Calculations on gaseous W(vinyl)Cl5 (name: pentachloro(vinyl)tungsten) with binary-encounter-Bethe (BEB) theory on G0W0 levels//ωB97X-D3(BJ) (remark: not checked against measurements) yield a Maxwell-averaged electron ionisation rate coefficient ⟨σv⟩ at T_e = 2 eV of 6.1e-16 m³/s, a Maxwell-averaged electron ionisation rate coefficient ⟨σv⟩ at T_e = 3 eV of 5.6e-15 m³/s, a Maxwell-averaged electron ionisation rate coefficient ⟨σv⟩ at T_e = 5 eV of 3.8e-14 m³/s and a Maxwell-averaged electron ionisation rate coefficient ⟨σv⟩ at T_e = 10 eV of 2e-13 m³/s.
With r2SCAN+rVV10, we obtain for the antipolar Pbca phase of HfO2 with uncompensated oxygen vacancies at 3.12% of the oxygen sites (pseudomorphic to the polar phase's (111) plane biaxially strained by 0%, adopting its own minimum-energy orientation, Hf32O62 cell) (remark: not checked against measurements) a shortest lattice parameter of the pseudocubic cell of 4.999 Å, a median of the three pseudocubic lattice parameters of 5.027 Å and a longest edge of the pseudocubic cell of 5.224 Å.
With RPBE, we obtain for a Zr substitutional (Zr_{Co}) in face-centered cubic cobalt metal a local moment of the impurity atom of -0.4 μB and a defect-induced change in total magnetic moment of -4.6 μB.
Calculations on a vacancy–La defect pair (V_{O}–La_{Zr}) in monoclinic zirconium oxide in No. 14 (charge +2, spin 1/2, on the O site with 3 Zr at a mean 2.09 Å, about C1 symmetry, nucleus: O with 3 Zr at 2.15 to 2.62 Å and 1 O at 2.43 Å, with the most spin) with PBEsol on HSE06 geometries yield an isotropic hyperfine parameter a for ¹⁷O of -24.1 MHz, a ¹⁷O anisotropic HFCC A_aniso (A∥ = A_iso + 2A_aniso) of -80.6 MHz, a ¹⁷O quadrupole coupling constant of -7.42 MHz and a site spin magnetisation (Voronoi-cell integration) of 0.544 electrons.
With r2SCAN on r2SCAN+rVV10 geometries, we obtain for a T-phase (P42/nmc) HfO2 (110) film with 6 layers of metal ions and vacuum on both sides (indexed with a = 3.6 Å, b = 3.6 Å, c = 5.2 Å, 1 × (O → NH) per 26 Å² on each surface) (remark: not checked against measurements; the film left that phase as it relaxed, and what it became depends on the search; the bare film was held to its symmetry) a total-energy change per substitution of NH for O on the bare film, with uptake of NH3 and release of H2O (negative when energetically favoured) of -0.166 eV.
Calculations on P3̅m1 HfS2 with As at 1.7×10²¹ cm⁻³ on 5.56% of S sites (non-SOC calculation, bulk layered phase, ordered array of charge-neutral dopants, undoped lattice constants from r2SCAN+rVV10) with HSE06 on r2SCAN+rVV10 geometries (remark: not checked against measurements; the valence band edge is ill-defined) yield a calculated mean energy of the minority-spin As p level in the gap above the valence band edge of 0.87 eV, a calculated onset of the minority-spin As p-derived gap state above the VBM of 0.72 eV, a calculated top of the minority-spin As p level in the gap above the valence band edge of 0.93 eV, an occupation of the minority-spin As p level in the band gap of 0.0 % and a fraction of the minority-spin As p in-gap state localized on As of 34 %.
With ωB97M-V//r2SCAN+rVV10, we obtain for a neutral In atom on Al's site in unpassivated clean AlSb(110) surface (1.61 nm² surface cell) (remark: r2SCAN+rVV10 missed its lab check) a segregation energy from the sixth atomic layer to the top atomic layer, negative if favourable of -0.26 eV, a ΔE_seg(L6→L2), negative for favourable segregation of -0.02 eV, a segregation energy from the sixth atomic layer to the third atomic layer, negative if favourable of -0.02 eV and a segregation energy from layer 6 to layer 4, negative if favorable of 0.00 eV.
Calculations on the band of the Si-O stretch of OH bonded to Si (mixed with the symmetric N-C stretch of CH3 bonded to N; the higher in wavenumber of 2 such; one mode per cell) at the reacting site before the step O-Mo(NMe2)3* → O-MoH(NMe2)2* + MeN=CH2 (earlier: Mo(NMe2)4 binds at O-H and loses NMe2 as HNMe2) on α-cristobalite SiO2(101) surface with 4.9 single silanol groups per nm² (cell area 1.6 nm²) with DFT-PBEsol (remark: such values missed their lab check in r2SCAN+rVV10) yield a harmonic normal-mode frequency of 949 cm⁻¹.
With DFT-r2SCAN, we obtain for the (0 1 1) surface plane of platinum monosilicide in No. 62 (MnP structure type, b < a < c setting, 15.4 Å thick slab, 1×1 relaxation cell, cut across an interplanar spacing of 1.03 Å, both faces Si-terminated, for the Si atom 1.84 Å beneath the outermost atom) (remark: in r2SCAN the structure is unstable, or nearly so, even before it's strained) an atomic displacement along the outward surface normal from the bulk-truncated position of 0.13 Å, an in-plane displacement from the bulk position of 0.15 Å, a partial charge from Bader analysis of 1.19 e and a shortest silicon-platinum distance of 2.42 Å.
With HISS, we obtain for an O vacancy with 2 N in place of 2 O beside it near the interface of amorphous Al2O3 on monolayer MoS2 (1.5 Å into the a-Al2O3 from interface 1) (remark: one site in one model; includes a wider rearrangement of the stack; its depth differs with its charge; the same calculation in HSE06 missed its lab check) a Fermi level at the +3/+1 charge-state crossover, relative to the monolayer MoS2 VBM of 0.80 eV.
Calculations on Mn migration by the interstitial mechanism in W2C in P-31m with DFT-r2SCAN (remark: not checked against measurements; a lower path may be missing) yield an activation energy for migration within the (001) plane of 1.10 eV, an E_m (3D), upper bound of 1.40 eV and a formation energy of the highest transition state for Mn migration, referenced to bulk Mn of 5.02 eV.
Calculations on a Zn–Mn defect pair (Zn_{Ga}–Mn_{Ga}) in hexagonal gallium(III) nitride (charge 0, spin 3/2, about Cs symmetry, nucleus: Ga with 4 N at 1.93 to 1.97 Å, 3.17 Å from the atom with the most spin, mean of 2 alike) with PBEsol on HSE06 geometries yield a C_Q(⁶⁹Ga) of 10.8 MHz and a site spin magnetisation (Voronoi-cell integration) of 0.015 electrons.
With DFT-r2SCAN, we obtain for an O atom (bonded to 2 In and 1 Zn; 2.89 Å from the defect) at an O vacancy holding one H (charge +1; as H on metal; the missing O was bonded to 3 In and 1 Zn; nearest metals In at 2.1 Å, In at 2.2 Å, Zn at 2.2 Å, In at 2.4 Å and Ga at 2.9 Å) in amorphous In-Ga-Zn oxide (In:Ga:Zn = 3:1:1) (remark: such values missed their lab check; a learned potential made the glass) a nuclear quadrupole coupling constant C_Q of ¹⁷O of 5.64 MHz and a η (EFG) of 0.49.
Calculations on the Cl_Se substitution with a neighbouring V_Se on the far side of free-standing 1L 2H-MoSe2 with rev-vdW-DF2 (remark: not checked against measurements) yield a binding energy E_b (neutral pair from neutral constituents, > 0 is attractive) of 0.65 eV.
With DFT-r2SCAN, we obtain for intact Zn–O bond near the amorphous HfO2/amorphous InGaZn4O7 interface (1.9 Å into the amorphous InGaZn4O7 from interface 2, total charge 0, reaction: Zn-O + H2O → Zn-OH + H-O) (remark: one path at one site in one model; the top is that of the reactants' approach, before the bond breaks; not checked against measurements) an energy of the transition state with respect to the neutral site plus free H2O of 0.27 eV.
With PBE0-D3(BJ)//ωB97X-D3(BJ), we obtain for the gas-phase reaction MoCp2 + Si(OH)2(OSiH3)2 → MoH(OSi(OH)(OSiH3)2)Cp2 (second reactant: a molecular model of a geminal silanol; surface modeled: silica) (remark: not checked against measurements) an enthalpy of activation at 298 K (singlet pathway, from separated reactants) of 17.6 kJ mol⁻¹.
With ωB97M-V//ωB97X-D3(BJ), we obtain for the gas-phase dissociation LaH(OEt)2 → LaH(OEt) + OEt (remark: not checked against measurements; a structure keeps a stray imaginary mode) a BDE(0 K) of 4.81 eV.
With rev-vdW-DF2, we obtain for the band of the C-C stretch of CH2 bonded to C and two Ru (mixed with the scissor of CH2 bonded to C and two Ru; one mode per cell) at the reacting site after the step Et* → CH2=CH2* + H* (earlier: Et is adsorbed alone) on bare Ru(0001) (1.0 nm² cell) (remark: the product may have lower forms) a ⟨d⟩ of the stretching bonds of 1.454 Å.
Calculations on an O–N defect pair (O_{P}–N_{P}) in zinc-blende indium(III) phosphide in No. 216 (charge +1, Cs symmetry, local vibrational mode: the 6th highest of 6, in a phonon gap) with DFT-r2SCAN (remark: its lab check passed, but had no case like this; the structure may be metastable in r2SCAN) yield a mode frequency (harmonic) of 227 cm⁻¹ and a harmonic LVM frequency with the defect's ¹⁶O replaced by ¹⁸O of 217 cm⁻¹.
With DFT-r2SCAN, we obtain for an O atom (neighbours In at 2.09 Å (which has 5 O), In at 2.16 Å (6 O), In at 2.21 Å (5 O); 2.58 Å from the defect) at interstitial H (charge -1; as H on metal; nearest metals In at 1.7 Å, In at 2.0 Å, In at 3.0 Å, In at 3.3 Å and In at 3.4 Å) in indium gallium oxide (amorphous, 3 In per 1 Ga) (remark: such values missed their lab check; a learned potential made the glass; usually not the lowest form at this charge) a nuclear quadrupole coupling constant C_Q of ¹⁷O of 4.38 MHz and a η (EFG) of 0.41.
Calculations on a Mg–Cu defect pair (Mg_{Zn}–Cu_{Zn}) in wurtzite zinc(II) oxide (charge 0, spin 1/2, about C1 symmetry, nucleus: O with 1 Mg at 1.95 Å, 1 Cu at 1.97 Å and 2 Zn at 1.97 to 1.98 Å, 1.97 Å from the atom with the most spin) with DD-PBE0 on HSE06 geometries yield an isotropic hyperfine parameter a for ¹⁷O of -11.7 MHz, a ¹⁷O anisotropic HFCC A_aniso (A∥ = A_iso + 2A_aniso) of -7.85 MHz, a ¹⁷O quadrupole coupling constant of 2.41 MHz and a site spin magnetisation (Voronoi-cell integration) of 0.041 electrons.
Calculations on Sn(NMe2)4 adsorbed on bare rutile TiO2(110) (coverage 0.87 per nm², reacted: split into SnC6H18N3 (on O and Ti) and C2H6N (on Ti), 1 Sn-N bond opened) with HSE06-D3//r2SCAN+rVV10 (remark: not checked against measurements; depends on the slab's thickness; other products may be lower) yield a ΔE_ads, reactive, from the gas phase (exothermic < 0) of -3.48 eV.
With DFT-HSE06, we obtain for a gallium vacancy near the interface of Al2O3 with the As-terminated (001) surface of In0.5Ga0.5As (2.4 Å into the In0.5Ga0.5As from interface 1, the upper As-terminated (001) face of In0.5Ga0.5As against Al2O3, at a site bonded to 4 As, Fermi level at the VBM of In0.5Ga0.5As, against α-Ga) (remark: one site in one model; includes a wider rearrangement of the stack; not converged with the cell's size; a hybrid's energy for a metal is a doubtful reference; not checked against measurements) a formation energy for a defect charge of -1 of 1.88 eV and a formation energy for a defect charge of -3 of 3.42 eV.
Calculations on an additional H atom in a-Ta75Si25 (mean of per-cell values, equilibrium occupation probability of 0.5 for the minimum-energy site, ideal gaseous H2) with RPBE on rescaled r2SCAN geometries (remark: the same calculation in r2SCAN missed its lab check on diffusion barriers; a learned potential made the glass) yield a log₁₀ P (gas pressure P in bar) at 25 °C of -2.1, a log₁₀ P (gas pressure P in bar) at 100 °C of -0.3 and a log₁₀ P (gas pressure P in bar) at 400 °C of 3.0.